First-principles data

- Ni2AuSn in P4/mmm, In substituting for Sn, 1 in 8: PBE lattice parameter along the a axis 4.135 angstrom, c-axis length 3.496 angstrom, ⟨dNN⟩ (dopant site, 12-fold coordination) 2.799 angstrom, relative variation of the volume per atom -0.074 %
- ordered In0.5Ga0.5S in Pmn2_1, No. 31, Cl_S (next to 2 Ga and 1 In), sublattice concentration 1/16: PBEsol lattice parameter along the a axis 3.812 angstrom, b-axis length 4.213 angstrom, c-axis length 10.40 angstrom, ⟨dNN⟩ (dopant site, 3-fold coordination) 2.686 angstrom, relative variation of the volume per atom -2.271 %